First-principles data

r²SCAN-D4/SMD//B3LYP-D4 gives the aqueous cleavage of the Si-O bond of Si(CH3)2(OH)-OSi(OH)3 (a cluster model of a low-k organosilicate) by two HF (3 further explicit waters, etchant at 1 mol/L, its parts already together, associative path) (remark: this method missed its lab check; the change with temperature is unreliable) a log10 of the Eyring rate per bond in s⁻¹ (80 °C, 1 mol/L of preassociated etchant) of 1.9.
DD-PBE0 on HSE06 geometries predicts that the La(Zr)–H(i) pair in zirconium silicate (No. 141) (charge +2, spin 1, about C1 symmetry, nucleus: Zr with 8 O at 2.05 to 2.31 Å, 8.31 Å from the atom with the most spin) (remark: the defect's images may have set the spin's place; the isotropic part is numerically unsure by about 3 MHz; the isotropic part lacks core polarization) has an isotropic ⁹¹Zr hyperfine coupling a of 5.33 MHz.
r²SCAN+rVV10 predicts that a C atom (in a molecule with no bond to the surface; bonded to 2 H, N and C; one of 2 alike) of intact adsorbed tetramethylethylenediamine on hydroxylated α-cristobalite SiO2(101) (single silanols, 4.9 OH/nm²) (coverage = 0.61/nm2) has a shortest bond length C-H of 1.09 Å, a longest bond length C-H of 1.10 Å, a bond length C-N of 1.47 Å, a bond length C-C of 1.53 Å and a height above the adsorbate-free surface's top heavy atom of 2.4 Å.
HSE06 gives Cu(In) in InAl3As4 (No. 215) (ordered phase of the alloy) (remark: this method missed its lab check on levels) an emission width at 300 K (electron capture at charge -1) of 0.24 eV.
DD-r²SCAN gives Lu on Hf's site next to a vacancy of O in monoclinic HfO2 (P21/c) (on the O site with 3 Hf neighbours at a mean 2.08 Å, net spin 1 μB at charge 0 and 0 μB at charge -1) (remark: the host also self-traps holes; such values missed their lab check) an emission width at 0 K (hole capture at charge -1) of 0.48 eV.
LDA predicts that monolayer SnSiSe2 in the SnS structure, Si and Se on top, Sn and Se at the bottom (polar shift rotated to zigzag, polar-phase lattice parameters) (remark: not checked against measurements) has an energy relative to the polar form of 86.91 meV per 4-atom cell.
r²SCAN+rVV10 predicts that polar orthorhombic (Pca21) Hf0.5Zr0.5O2 with Sr on 6.25% of the cation sites and compensating vacancies on 3.12% of the O sites ((001) film at +2% biaxial strain, one quasi-random Hf15Zr15Sr2O62 cell, uniform polarization reversal with oxygen crossing the cation planes, through Pbcm) (remark: this method missed its lab check; real films switch at far lower fields) has an intrinsic coercive field from the path's steepest slope (forward) of 16.6 MV/cm and an intrinsic coercive field from the path's steepest slope (backward) of 16.8 MV/cm.
rev-vdW-DF2 gives the band of the Rh-C stretch of CH3 bonded to Al and Rh (one mode per cell) at the reacting site after the step AlMe3 → AlMe2* + Me* on clean Rh(111) (cell area 1.0 nm²) (remark: not checked against measurements; the product may have lower forms) an infrared intensity (per cell, field normal to the surface) of 1.3 km/mol.
HSE06//r²SCAN+rVV10 predicts that α-Al2O3(0001) following HF adsorption on the bare surface to θ = 2.9 nm⁻² (1.37 nm² surface cell) has a highest occupied level of the slab's upper half (relative to vacuum) of -9.18 eV and a lowest unoccupied level of the slab's upper half (relative to vacuum) of -2.61 eV.
PBEsol on HSE06 geometries predicts that Re(Si) in β-silicon nitride (charge +1, spin 1, about Cs symmetry, nucleus: Re with 4 N at 1.85 to 1.94 Å, part of the defect and with the most spin) (remark: transition-metal guests' couplings missed their lab check; the orbital term is left out, and may be large) has an axial ¹⁸⁷Re hyperfine coupling b (A∥ = a + 2b) of 68.4 MHz.
HSE06 ΔSCF on r²SCAN geometries gives an O atom (neighbours Zn at 1.91 Å (which has 4 O), In at 2.04 Å (4 O), In at 2.11 Å (5 O); 2.33 Å from the defect) at an O vacancy (charge 0; the missing O was bonded to 2 In and 2 Zn; nearest metals Zn at 1.5 Å, In at 1.9 Å, In at 2.3 Å, Zn at 2.3 Å and Zn at 3.5 Å) in amorphous oxide with a metal composition of In:Ga:Zn = 3:1:1 (remark: not checked against measurements; a learned potential made the glass; it may ionize in a larger cell) a core-level O 1s binding-energy shift (relative to its element's mean in the defect-free film) of 0.16 eV.
r2SCAN predicts that an O vacancy near the interface of Al2SiO5 on GaN(0001) (2.4 Å into the amorphous Al2SiO5 from interface 1, the Ga face, (0001), of GaN against Al2SiO5, total charge 0, reaction: Si-Si + H2 → Si-H + H-Si) (remark: one path at one site in one model; not checked against measurements) has an energy of the transition state relative to the neutral site alone and H2 in the gas of 1.64 eV and an energy of the final state relative to the neutral site alone and H2 in the gas of -0.85 eV.
harmonic transition-state theory on RPBE//rev-vdW-DF2 predicts that the reaction Al(N(CH3)2)2Br* → Al(N(CH3)2)Br* + N(CH3)2* on Al-terminated D023-ZrAl3(110) has a log10 of the forward rate constant in s⁻¹ (200 °C) of 7.1, a log10 of the forward rate constant in s⁻¹ (300 °C) of 8.2, a log10 of the forward rate constant in s⁻¹ (400 °C) of 8.9, a log10 of the backward rate constant in s⁻¹ (300 °C, per site at unit coverages) of 2.9 and a log10 of the reaction probability per collision from the gas (300 °C) of -0.1.
r2SCAN predicts that an O atom (bonded to 3 Ga; 3.19 Å from the defect) at interstitial H (charge +1; as a hydroxyl; nearest metals Ga at 2.5 Å, Ga at 2.5 Å, Ga at 2.6 Å, Ga at 2.8 Å and Ga at 2.8 Å) in amorphous-phase Ga2O3 (remark: not checked against measurements; a learned potential made the glass; without the cell's charged background, about 0.2 eV higher per unit of positive charge; with the core hole its sign may differ) has an initial-state O 1s binding-energy shift (relative to its element's mean in the defect-free film) of -0.15 eV and an initial-state O 1s binding-energy shift (relative to the same atom without the defect) of 0.30 eV.
HSE06 predicts that Au(Ga) in wurtzite gallium nitride (spin-1/2 defect with charge -1 in a roughly C_3v configuration) has a net spin on all the Au atoms of 0.42 electrons, a net spin on all the Ga atoms of 0.01 electrons and a net spin on all the N atoms of 0.57 electrons.
r²SCAN+rVV10 predicts that initially bare HfN(100), after adsorbing 4.9 F per nm² (0.81 nm² cell) (remark: r2SCAN+rVV10's magnetism here may be an artefact) has a number of broken back bonds in the cell of 0.
r²SCAN+rVV10 predicts that an unsupported 6-cation-layer slab model of the rutile (P42/mnm) TiO2 (110) surface (2×1 cell, bare, 2 La on Ti sites and 1 O vacancy per 38 Å² cell, dopants in the middle layers) (remark: not checked against measurements) has a mean change on doping in the bond vectors of cation layer 1 (counted from the surface, mean of both faces) of 0.02 Å, a mean change on doping in the bond vectors of cation layer 2 (counted from the surface, mean of both faces) of 0.08 Å and a mean change on doping in the bond vectors of cation layer 3 (counted from the surface, mean of both faces) of 0.81 Å.
HSE06 predicts that the Cl(C)–Sc(Si) pair in 4H-silicon carbide (No. 186) (charge-state-specific ground-state geometry) (remark: not checked against measurements) has a lowest principal value of the elastic dipole (positive if it expands the crystal) (charge 0) of 16.2 eV, a middle principal value of the elastic dipole (positive if it expands the crystal) (charge 0) of 35.5 eV and a highest principal value of the elastic dipole (positive if it expands the crystal) (charge 0) of 39.1 eV.
r2SCAN gives ruthenium dioxide (No. 136) (rutile-type structure, uniaxial tension along [110], other stresses relaxed) (remark: run without spin, though a magnetic state lies lower at the highest stress; past the peak, where the crystal may have given way; past the first instability in r2SCAN) a distance between the Ru-O neighbours that the load stretches most (at 9.7% tensile strain) of 2.027 Å.
HSE06 on r²SCAN geometries predicts that an In atom (bonded to 6 O; 3.23 Å from the defect) at an O vacancy holding two H (charge +2; as one H on metal and a hydroxyl; the missing O was bonded to 3 In; nearest metals In at 2.0 Å, In at 2.1 Å, In at 2.3 Å, Zn at 3.4 Å and In at 3.6 Å) in amorphous In-Zn oxide (In:Zn = 5:1) (remark: such values missed their lab check, which had only other elements; a learned potential made the glass) has a quadrupole coupling C_Q of ¹¹⁵In of 110 MHz.
TASK on r²SCAN geometries predicts that C-doped InN (P63mc, 1.39% of In sites substituted, 4.5×10²⁰ cm⁻³) (neutral dopant superlattice, lattice fixed at the undoped r2SCAN value, Cs site, without SOC) (remark: not checked against measurements) has a number of free electrons per dopant of 1.
PBEsol + Kubo-Greenwood predicts that amorphous Ru72Ta18N10 (melt-quenched, atoms at rest) (remark: the same calculation in r2SCAN missed its lab check on glasses; a learned potential made the glass) has a residual resistivity of 121 μΩ cm.
BEEF-vdW on rev-vdW-DF2 geometries gives an ordered monolayer of the phosphonic acid C4H11O3P (R-PO(OH)2 → RPO3H* + H*, R = butyl, H* on a surface anion) on bare SnO2(110) in the rutile structure (grafting density 2.33 molecules/nm², 1 per simulation cell) (remark: this kind of calculation missed its lab check; sensitive to the slab's thickness; such changes were mostly too negative; protons moved, so the layer isn't quite the equation's product) a change in work function on coating (the step in the vacuum level, with no band bending) of -1.12 eV.
r2SCAN predicts that a Cu3Sn(011) slab (No. 59) (D0a structure, axes b < c < a, 16.0 Å slab, relaxed in the 1×1 cell, cut between atomic planes 0.61 Å apart, with Cu outermost on both sides, for the outermost Cu atom) has an outward displacement from the bulk site of -0.30 Å, a lateral displacement from the bulk site of 0.09 Å, a Bader charge of -0.08 e and a shortest Cu-Cu distance of 2.437 Å.